CsCl-type AlRu; r2SCAN meta-GGA; electron-phonon coupling constant λ: 0.392; electrons' mean free path at 300 K: 8.730 nm
rock-salt TiC (Fm-3m), at 6 GPa; DFT (PBEsol); electron-phonon coupling constant λ: 0.189; electrons' mean free path at 300 K: 24.43 nm